{"compound": "GaIn3P3Sb", "space_group": "R3m, No. 160", "system": "-1.5% axial strain in the [1-100] direction", "method": "HSE06", "theoretical band gap E_g [eV]": 0.68}
{"compound": "B7P2As3Sb2", "space_group": "R3m", "system": "+1.2% biaxial strain in the (11-20) plane", "method": "CAM-B3LYP", "theoretical band gap E_g [eV]": 3.68}